First-principles data

Q: What does MACE-MPA-0 (machine-learned potential) give for a neutral Ag-on-Pd antisite (Ag(Pd)) in Pd₂AgSe₄ (space group Fd3̄m, cubic) (pure-element reservoirs, 56-atom supercell)?
A: The E_f is 1.1 eV.

Task: estimate the r2SCAN meta-GGA result for a neutral Cd-on-As antisite in CdSiAs2 (space group P-4m2) (32-atom cell, from the pure elements).
Answer: E_f 1.2 eV

Task: estimate the r2SCAN meta-GGA result for a neutral missing Co atom (V(Co)) in XA-type Fe₂CoSi (pure-element reservoirs, 32-atom supercell).
Answer: E_f 1.8 eV

Task: estimate the r2SCAN meta-GGA result for a neutral In-on-Al antisite in In3AlSb4 (space group P3m1) (32-atom cell, from the pure elements).
Answer: E_f -0.1 eV

Task: estimate the HSE06 hybrid DFT result for a neutral Zn-on-Mg antisite (Zn(Mg)) in MgZnSiO₄ (space group Pmc2₁, orthorhombic) (pure-element reservoirs, 28-atom supercell) (remark: doubtful: it includes the strain energy of another functional's geometry).
Answer: E_f 2.8 eV

Q: What does MACE-MPA-0 (machine-learned potential) give for a neutral O interstitial (Oᵢ) in NbTi₃O₈ (space group C2/m, monoclinic) (pure-element reservoirs, 36-atom supercell)?
A: The E_f is -1.1 eV.

Q: What does DFT (PBEsol) give for a neutral Ca-on-Ir antisite (Ca(Ir)) in CaNb₂Ir₂ (space group I4/mmm, tetragonal) (pure-element reservoirs, 25-atom supercell)?
A: The E_f is 5.1 eV.

Task: estimate the SevenNet-0 (machine-learned potential) result for a neutral missing As atom (V(As)) in BaMnFeAs₂ (space group I4̄m2, tetragonal) (pure-element reservoirs, 25-atom supercell).
Answer: E_f 2.8 eV

Task: estimate the MACE-MPA-0 (machine-learned potential) result for a neutral Ti-on-Mg antisite in Mg2TiSn (space group P4/mmm) (32-atom cell, from the pure elements).
Answer: E_f 0.0 eV

Q: What does r2SCAN meta-GGA give for a neutral missing Sn atom (V(Sn)) in SnSi₅C₆ (space group Pmm2, orthorhombic) (pure-element reservoirs, 48-atom supercell) (remark: doubtful: this method may have relaxed the cell to another structure than the given one)?
A: The E_f is 4.4 eV.

Q: What does PET-OMat-S (machine-learned potential) give for a neutral B-on-Sb antisite (B(Sb)) (site 2 of 3) in B₆P₂AsSb₃ (space group P3m1, trigonal) (pure-element reservoirs, 48-atom supercell)?
A: The E_f is 1.1 eV.

Task: estimate the r2SCAN meta-GGA result for a neutral Y-on-Au antisite (Y(Au)) (site 2 of 3) in Y₄Au₃Zn (space group Pmm2, orthorhombic) (pure-element reservoirs, 32-atom supercell).
Answer: E_f 3.1 eV

Q: What does HSE06 hybrid DFT give for neutral N at an interstitial site (Nᵢ) in Ta₂V₃Mo (space group R3̄m, rhombohedral) (pure-element reservoirs, 24-atom supercell) (remark: doubtful: it includes the strain energy of another functional's geometry)?
A: The E_f is -0.7 eV.

Task: estimate the r²SCAN+D3(BJ) result for a neutral Se-on-W antisite (Se(W)) (next to 3 S and 3 Se) in W₂SSe₂Te (space group P3m1, trigonal) (pure-element reservoirs, 24-atom supercell).
Answer: E_f 5.1 eV

Q: What does WC give for a neutral F interstitial in RbNiBr3 (space group P63/mmc) (30-atom cell, from the pure elements) (remark: not the ground state; doubtful: it includes the strain energy of another functional's geometry)?
A: The E_f is -1.0 eV.

Task: estimate the HSE06 hybrid DFT result for a neutral Ga-on-In antisite in InGa4Al3N8 (space group Pm) (64-atom cell, from the pure elements).
Answer: E_f -1.8 eV